First-principles data

r2SCAN on r2SCAN+rVV10 geometries run on am-HfO₂ with a surface F concentration of 6.7 at./nm², F atom (bonded to 2 Hf of the surface) of reacted ClF3 (split into ClF2 (on Hf) and F (on Hf)), coverage 0.84 × 10¹⁴ cm⁻² (remark: one small patch, and a learned potential made the glass; the surface is metastable, as it has a lower form; other products may be lower) finished: Bader atomic charge q(F) in the electronic ground state = -0.75 e, q_Bader(F) with the core hole (hole charge included) = -0.01 e, increase in the adsorbate's Bader electron population with the core hole (an overestimate of the charge transfer) = 0.25